First-principles data

When La$_{\mathrm{i}}^{×}$ in trigonal LaYGa$_2$Al$_2$ (space group P$\bar{3}$m1) (supercell of 24 atoms) is calculated with r²SCAN, the density of electronic states g(E) within roughly 0.4 eV on either side of the Fermi level is 0.385 states/eV per atom.

When TiCrIr6 (space group P4/mmm) is calculated with r²SCAN, the density of electronic states g(E) within roughly 0.4 eV on either side of the Fermi level is 0.743 states/eV per atom, the degree of spin polarisation around E$_F$ is 26.67 % and the largest local magnetic moment (spin contribution) is 2.189 Bohr magnetons.

We ran AM05 on CuAl4 (space group I4/mmm) and found that its density of electronic states g(E) within roughly 0.4 eV on either side of the Fermi level is 0.316 states/eV per atom.

We ran vdW-DF2 on Vac$_{\mathrm{Au}}^{×}$ in tetragonal YAuBi$_2$ (space group P4/mmm) (supercell of 32 atoms) and found that its density of electronic states g(E) within roughly 0.4 eV on either side of the Fermi level is 0.492 states/eV per atom.

We ran LAK on cubic Cr$_6$GaAs (space group Pm$\bar{3}$) and found that its density of electronic states g(E) within roughly 0.4 eV on either side of the Fermi level is 0.710 states/eV per atom.

We ran SG4 on Sn$_{\mathrm{V}}$ in tetragonal Ti$_3$VC$_2$N$_2$ (space group P4/mmm) (substitution level 1/4) and found that its density of electronic states g(E) within roughly 0.4 eV on either side of the Fermi level is 0.406 states/eV per atom.

We ran r²SCAN on Pd substituting for Ag (next to 10 Ag and 2 As) in Ag8As (space group I4/mmm) (1 in 24) and found that its density of electronic states g(E) within roughly 0.4 eV on either side of the Fermi level is 0.294 states/eV per atom.

When Vac$_{\mathrm{Ta}}^{×}$ in tetragonal TaRhCu$_2$ (space group I$\bar{4}$m2) (supercell of 36 atoms) is calculated with GGA-PBEsol, the density of electronic states g(E) within roughly 0.4 eV on either side of the Fermi level is 0.437 states/eV per atom.

We ran HSE on Cu substituting for Au in δ-AuSn (space group P63/mmc) (1 in 16) and found that its density of electronic states g(E) within roughly 0.4 eV on either side of the Fermi level is 0.288 states/eV per atom.

When Si$_{\mathrm{As}}$ in orthorhombic Pt$_5$NiAs (space group Pmmm) (substitution level 1/4) is calculated with GGA-PBEsol, the density of electronic states g(E) within roughly 0.4 eV on either side of the Fermi level is 1.100 states/eV per atom, the net spin magnetisation per cell is 0.000 Bohr magnetons and the largest local magnetic moment (spin contribution) is 0.681 Bohr magnetons.

When As substituting for Se (site 1 of 3) in HfZrSe3Te (space group P-3m1) (1 in 18) is calculated with HISS, the density of electronic states g(E) within roughly 0.4 eV on either side of the Fermi level is 0.129 states/eV per atom.

When Vac$_{\mathrm{Zr}}^{×}$ in monoclinic ZrPd$_3$Ge$_3$Si (space group Pm) (supercell of 32 atoms) is calculated with HSE, the density of electronic states g(E) within roughly 0.4 eV on either side of the Fermi level is 0.358 states/eV per atom.

We ran HSE on rhombohedral Hf$_2$CS (space group R3m) and found that its density of electronic states g(E) within roughly 0.4 eV on either side of the Fermi level is 0.118 states/eV per atom, its Voigt–Reuss–Hill shear modulus is 138.2 GPa, its VRH Young's modulus is 332.4 GPa, its elastic constant C$_{11}$ is 354.9 GPa, its elastic constant C$_{12}$ is 85.01 GPa and its elastic constant C$_{13}$ is 108.8 GPa.

When Pb$_{\mathrm{Si}}$ (4-fold site) in tetragonal Ca$_2$MgPt$_4$Si$_3$ (space group P$\bar{4}$m2) (substitution level 1/12) is calculated with r²SCAN, the density of electronic states g(E) within roughly 0.4 eV on either side of the Fermi level is 0.465 states/eV per atom.

When tetragonal hafnium diantimonide (space group I4/mcm) is calculated with GGA-PBEsol, the density of electronic states g(E) within roughly 0.4 eV on either side of the Fermi level is 0.316 states/eV per atom.

We ran HSE on tetragonal Ca$_2$MgAg$_4$Al$_3$ (space group P$\bar{4}$m2) and found that its density of electronic states g(E) within roughly 0.4 eV on either side of the Fermi level is 0.405 states/eV per atom.

We ran r2SCAN+D3(BJ)+SOC on Mo$_{\mathrm{Ti}}$ (8-fold site) in hexagonal Ti$_5$CuSb$_3$ (space group P6$_3$/mcm) (substitution level 1/20) and found that its density of electronic states g(E) within roughly 0.4 eV on either side of the Fermi level is 0.660 states/eV per atom.

When Al$_{\mathrm{Ge}}$ in triclinic LaAu$_3$Ge (space group P1) (substitution level 1/7) is calculated with GGA-PBEsol, the density of electronic states g(E) within roughly 0.4 eV on either side of the Fermi level is 0.408 states/eV per atom.

We ran HSE on monoclinic Nb$_2$Rh$_5$Pt$_5$ (space group C2/m) and found that its density of electronic states g(E) within roughly 0.4 eV on either side of the Fermi level is 0.605 states/eV per atom.

When BaPbHfNbO6 (space group F-43m) is calculated with LDA, the density of electronic states g(E) within roughly 0.4 eV on either side of the Fermi level is 0.310 states/eV per atom.

When monoclinic In$_8$SeS$_3$ (space group Cm) is calculated with HSEsol, the density of electronic states g(E) within roughly 0.4 eV on either side of the Fermi level is 0.194 states/eV per atom and the excess enthalpy over a mechanical mixture of Cmcm In$_2$Se and Cmcm In$_2$S is 2.967 meV per atom.

We ran r²SCAN on Sc$_{\mathrm{Hf}}$ in tetragonal HfPt$_2$Ni (space group P4/mmm) (substitution level 1/8) (remark: doubtful) and found that its density of electronic states g(E) within roughly 0.4 eV on either side of the Fermi level is 0.238 states/eV per atom.

We ran BEEF-vdW on Vac$_{\mathrm{Co}}^{×}$ (12-fold site) in rhombohedral Zr$_4$Co$_7$Ge$_3$Si$_3$ (space group R3m) (supercell of 34 atoms) (remark: doubtful: the average over energy may be far from the value at the Fermi level itself, and can even change the other way) and found that its density of electronic states g(E) within roughly 0.4 eV on either side of the Fermi level is 0.554 states/eV per atom.

When Sb substituting for Pb (site 2 of 2) in Pb3Sn2HgSe6 (space group P-1) (1 in 9) is calculated with HSE, the density of electronic states g(E) within roughly 0.4 eV on either side of the Fermi level is 0.143 states/eV per atom.

When Sn$_{\mathrm{Sb}}$ in half-Heusler MgPdSb (doped with 7.69% tin) is calculated with r²SCAN, the density of electronic states g(E) within roughly 0.4 eV on either side of the Fermi level is 0.380 states/eV per atom.

When Zn$_{\mathrm{Ag}}$ in tetragonal Ti$_3$Ag$_2$ (space group I4/mmm) (substitution level 1/18) is calculated with GGA-PBEsol, the density of electronic states g(E) within roughly 0.4 eV on either side of the Fermi level is 1.112 states/eV per atom.

When Pt$_{\mathrm{Hf}}$ in CdI2-type hafnium(IV) telluride (substitution level 1/9) is calculated with LDA, the density of electronic states g(E) within roughly 0.4 eV on either side of the Fermi level is 0.289 states/eV per atom.

We ran SCAN+rVV10 on monoclinic FePt$_2$Au$_3$ (space group Cm) and found that its density of electronic states g(E) within roughly 0.4 eV on either side of the Fermi level is 0.619 states/eV per atom, its degree of spin polarisation around E$_F$ is -41.47 % and its largest local magnetic moment (spin contribution) is 3.386 Bohr magnetons.

When Nb$_{\mathrm{Hf}}$ in hexagonal Hf$_2$MnCo$_3$ (space group P6$_3$/mmc) (substitution level 1/12) is calculated with GGA-PBEsol (remark: not the ground state), the density of electronic states g(E) within roughly 0.4 eV on either side of the Fermi level is 1.193 states/eV per atom, the degree of spin polarisation around E$_F$ is 1.18 %, the net spin magnetisation per cell is 2.06 Bohr magnetons and the largest local magnetic moment (spin contribution) is 0.572 Bohr magnetons.

We ran TM on Vac$_{\mathrm{Sn}}^{×}$ (next to 1 Ge, 1 Si and 2 Sn) in monoclinic Sn$_3$Ge$_2$Si$_7$ (space group Cm) (supercell of 36 atoms) and found that its density of electronic states g(E) within roughly 0.4 eV on either side of the Fermi level is 0.136 states/eV per atom.

When CoAu2Ga2 (space group P3m1) is calculated with r²SCAN, the density of electronic states g(E) within roughly 0.4 eV on either side of the Fermi level is 0.444 states/eV per atom, the degree of spin polarisation around E$_F$ is -30.98 % and the largest local magnetic moment (spin contribution) is 1.760 Bohr magnetons.

When tetragonal CrAu$_{12}$In$_3$ (space group P4/mmm) is calculated with r2SCAN+rVV10, the density of electronic states g(E) within roughly 0.4 eV on either side of the Fermi level is 0.343 states/eV per atom, the degree of spin polarisation around E$_F$ is -1.13 % and the largest local magnetic moment (spin contribution) is 4.018 Bohr magnetons.